LAK + defect scattering theory gives O in an interstitial position paired with the Al vacancy in niobium trialuminide (space group I4/mmm, #139) (D022-type structure, Al vacancy at 4d) (remark: not checked against measurements; only the initial slope, as a whole at.% may add far less) a Tr(Δρ0)/(3c) (c → 0) of 210 μΩ cm per at.%.

PBEsol + defect scattering theory gives interstitial N next to a vacancy of Al in Al3V (space group I4/mmm) (vacancy on the 2b Al site, D022 structure) (remark: not checked against measurements; only the initial slope, as a whole at.% may add far less; may not be converged with the cell's size) a Tr(Δρ0)/(3c) (c → 0) of 55.9 μΩ cm per at.%.

r2SCAN + defect scattering theory predicts that C in an interstitial position paired with the Rh vacancy in rhodium silicide (space group P213, #198) (in a hole beside the vacant site) (remark: not checked against measurements; only the initial slope, as a whole at.% may add far less) has a dρ_0/dc (c → 0) of 633 μΩ cm per at.%.

r2SCAN + defect scattering theory predicts that interstitial C next to a vacancy of Al in Al6Re (space group Cmcm) (vacancy on the 8f Al site) (remark: not checked against measurements; only the initial slope, as a whole at.% may add far less) has a Tr(Δρ0)/(3c) (c → 0) of 113 μΩ cm per at.%, an a-axis residual resistivity per atomic percent in the dilute limit of 186 μΩ cm per at.%, a specific residual resistivity along the b axis (dilute limit) of 77.5 μΩ cm per at.% and a c-axis residual resistivity per atomic percent in the dilute limit of 75.9 μΩ cm per at.%.

RPBE + defect scattering theory gives C in an interstitial position paired with the Ti vacancy in titanium trialuminide (space group I4/mmm, #139) (tetragonal D0_22-ordered, space group I4/mmm (No. 139)) (remark: not checked against measurements; probably only metastable against splitting into two defects) a Tr(Δρ0)/(3c) (c → 0) of 35.4 μΩ cm per at.%.

r2SCAN + defect scattering theory predicts that N in an interstitial position paired with the Ir vacancy in Al3Ir (space group P63/mmc, #194) (remark: not checked against measurements; the lattice has imaginary phonons in one or more functionals; a host atom left its site as it relaxed; may depend on the cell's size) has a Tr(Δρ0)/(3c) (c → 0) of 88.6 μΩ cm per at.%, an a-axis residual resistivity per atomic percent in the dilute limit of 84.2 μΩ cm per at.% and a c-axis residual resistivity per atomic percent in the dilute limit of 97.4 μΩ cm per at.%.

LAK + defect scattering theory predicts that O at a vacancy of Pt near Pt on Al's site in Pt2Al3 (space group P-3m1, #164) (on one Al 2d site) (remark: not checked against measurements) has a Tr(Δρ0)/(3c) (c → 0) of 38.7 μΩ cm per at.%.

RPBE + defect scattering theory predicts that N in an interstitial position in platinum dialuminide (space group Fm-3m, #225) (forcing a single Pt atom off its regular site) (remark: not checked against measurements; less reliable, as a host atom has left its site) has a dρ_0/dc (c → 0) of 18.3 μΩ cm per at.%.